Simulation summary

Task: estimate the HSE06+BSE result for high-pressure clinoenstatite (MgSiO3) (+2% biaxial strain in (100), no Poisson relaxation).
Answer: power reflection coefficient at 589 nm 7.561 % and refractive index at 589 nm 1.758
In the lab, unstrained MgSiO3 (clinoenstatite, P21/c) shows a refractive index of 1.654 (at 589 nm).

Task: estimate the DFT (r2SCAN) result for IrRh2Pt12 in I4/m (P = 10 GPa).
Answer: power reflection coefficient at 589 nm 78.14 %, refractive index at 589 nm 2.133, k (589 nm) 5.406, refractive index at 193 nm 1.013 and k (193 nm) 1.468

Q: What does LAK give for Ti2Pt2In in P4/mbm?
A: The power reflection coefficient at 589 nm is 55.80 %, the k (589 nm) is 3.380, the refractive index at 193 nm is 1.198 and the k (193 nm) is 2.470.

Task: estimate the DFT-LDA result for 1T-TiSe2 (uniaxial [1-100] strain of -1.5%).
Answer: power reflection coefficient at 589 nm 29.15 %, refractive index at 589 nm 2.247, k (589 nm) 1.464, refractive index at 193 nm 1.117 and k (193 nm) 1.474
Experimentally, unstrained TiSe2 (P-3m1) has a refractive index of 5.92.